compound & space group & functional & real part of the dielectric function at 633 nm & imaginary part of the dielectric constant at a wavelength of 633 nm \\
\hline
TaV2Sn & P4/mmm & DFT-r2SCAN & 7.3 & 29 \\
VCoPt2 & P4/mmm & DFT-r2SCAN & -1.8 & 49 \\
CaRuGa2 & Pnma & DFT-r2SCAN & 4.9 & 15 \\
Au8ZnAl2 & C2/m & DFT-r2SCAN & -19 & 23 \\
ordered Ta0.5Nb0.5Au2 & Cmmm & DFT-r2SCAN & -8.3 & 10 \\
TaV6Mo5 & Cmmm & DFT-r2SCAN & -0.28 & 28 \\
Mo2B3 & Cmcm & DFT-r2SCAN & -12 & 23 \\
YPdPt2 & P4/mmm & DFT-r2SCAN & 17 & 26 \\